According to r²SCAN, 4H-ZnS in P63mc has a band gap's slope at 300 K (by thermal expansion) of -0.09 meV/K, a band gap's zero point shift (by thermal expansion) of -26 meV and a band gap's shift at 300 K (by thermal expansion) of -40 meV.
At the r²SCAN level, 2H-GaAs shows a band gap's slope at 300 K (by thermal expansion) of -0.11 meV/K, a band gap's zero point shift (by thermal expansion) of -29 meV and a band gap's shift at 300 K (by thermal expansion) of -43 meV.
According to r²SCAN, ZrGeO4 in #88 has a band gap's slope at 300 K of -0.73 meV/K, a band gap's zero point shift of -579 meV, a band gap's shift at 300 K of -687 meV, a band gap's change from 0 to 300 K of -108 meV and a mean electronic permittivity of 4.50.
According to r²SCAN, In3AlAs4 in P-43m has a band gap's slope at 300 K of -0.32 meV/K, a band gap's zero point shift of -55 meV, a band gap's shift at 300 K of -120 meV, a band gap's change from 0 to 300 K of -65 meV and a mean electronic permittivity of 11.00.
According to r²SCAN, CsAgSe4 in P212121 has a band gap's slope at 300 K (by vibrations at a fixed lattice) of -0.98 meV/K, a band gap's zero point shift (by vibrations at a fixed lattice) of -117 meV and a band gap's shift at 300 K (by vibrations at a fixed lattice) of -346 meV.